WC gives LaYCl<sub>6</sub> (P-6, no. 174) (remark: doubtful: it includes the strain energy of another functional's geometry) an E<sub>mix</sub> (ref. LaCl<sub>3</sub> and YCl<sub>3</sub>, both P63/m) of -7.964 meV/atom.